Computed values

amorphous Ga-Zn mixed oxide with a molar Ga-to-Zn ratio of 1:2, O atom (neighbours Ga at 1.80 Å (which has 4 O), Zn at 1.90 Å (4 O), Zn at 1.98 Å (4 O); 3.23 Å from the defect) at an O vacancy holding one H (charge +1; as H on metal; the missing O was bonded to 2 Ga and 1 Zn; nearest metals Ga at 2.1 Å, Zn at 2.3 Å, Ga at 2.4 Å, Ga at 3.0 Å and Zn at 3.2 Å)
functional: r2SCAN
remark: such values missed their lab check; a learned potential made the glass; includes a lasting rearrangement of the glass
quadrupole coupling C_Q of ¹⁷O: 3.43 MHz
field-gradient asymmetry η: 0.55

amorphous oxide with a metal composition of In:Ga:Zn = 5:1:3, O atom (bonded to 1 Ga and 3 Zn; 3.07 Å from the defect) at an O vacancy holding one H (charge -1; as H on metal; the missing O was bonded to 1 In, 1 Ga and 1 Zn; nearest metals Zn at 1.5 Å, In at 2.1 Å, Ga at 2.5 Å, Zn at 3.3 Å and Zn at 3.4 Å)
functional: r2SCAN
remark: such values missed their lab check; a learned potential made the glass; it may ionize in a larger cell; metals trap two of the electrons, and in HSE06 such forms are almost never as stable as charge +1
quadrupole coupling C_Q of ¹⁷O: 2.80 MHz
field-gradient asymmetry η: 0.24

amorphous In-Zn mixed oxide with a molar In-to-Zn ratio of 5:1, O atom (bonded to 1 In and 3 Zn; 3.29 Å from the defect) at an O vacancy (charge +2; the missing O was bonded to 2 In and 1 Zn; nearest metals Zn at 2.1 Å, In at 2.5 Å, In at 2.5 Å, Zn at 2.6 Å and In at 3.4 Å)
functional: r2SCAN
remark: such values missed their lab check; a learned potential made the glass
quadrupole coupling C_Q of ¹⁷O: 1.17 MHz
field-gradient asymmetry η: 0.53

amorphous oxide with a metal composition of In:Ga:Zn = 4:1:1, O atom (bonded to 3 In and 1 Ga; 3.10 Å from the defect) at an O vacancy holding two H (charge +2; as one H on metal and a hydroxyl; the missing O was bonded to 3 In and 1 Zn; nearest metals In at 2.1 Å, In at 2.3 Å, Zn at 2.3 Å, In at 2.6 Å and Ga at 3.3 Å)
functional: r2SCAN
remark: such values missed their lab check; a learned potential made the glass
quadrupole coupling C_Q of ¹⁷O: 2.96 MHz
field-gradient asymmetry η: 0.27

amorphous oxide with a metal composition of In:Ga:Zn = 1:4:1, O atom (bonded to 2 In, 1 Ga and 1 Zn at 1.86 to 2.34 Å), defect-free, quenched sample 4
functional: LAK on r²SCAN geometries
remark: such values missed their lab check; a learned potential made the glass
quadrupole coupling C_Q of ¹⁷O: -3.10 MHz

amorphous In-Ga mixed oxide with a molar In-to-Ga ratio of 3:1, O atom (bonded to 2 In and 2 Ga; 2.77 Å from the defect) at an O vacancy holding one H (charge +1; as H on metal; the missing O was bonded to 3 In; nearest metals In at 2.2 Å, In at 2.5 Å, In at 2.6 Å, In at 2.8 Å and Ga at 3.0 Å)
functional: LAK on r²SCAN geometries
remark: such values missed their lab check; a learned potential made the glass
quadrupole coupling C_Q of ¹⁷O: 3.21 MHz

amorphous In-Ga-Zn oxide (In:Ga:Zn = 3:2:1), O atom (bonded to 1 In, 1 Ga and 1 Zn; 3.24 Å from the defect) at an O vacancy (charge +2; the missing O was bonded to 2 In, 1 Ga and 1 Zn; nearest metals In at 2.5 Å, Zn at 2.5 Å, In at 2.6 Å, Ga at 3.1 Å and Ga at 3.1 Å)
functional: r2SCAN
remark: such values missed their lab check; a learned potential made the glass
quadrupole coupling C_Q of ¹⁷O: 3.02 MHz
field-gradient asymmetry η: 0.70

amorphous oxide with a metal composition of In:Ga:Zn = 2:3:1, O atom (bonded to 1 In and 2 Ga; 3.70 Å from the defect) at interstitial H (charge -1; as a hydroxyl; nearest metals Ga at 2.3 Å, Ga at 2.4 Å, In at 2.7 Å, In at 2.8 Å and In at 3.0 Å)
functional: HSE06 on r²SCAN geometries
remark: such values missed their lab check; a learned potential made the glass; metals trap two of the electrons, and in HSE06 such forms are almost never as stable as charge +1; includes a lasting rearrangement of the glass
quadrupole coupling C_Q of ¹⁷O: 4.60 MHz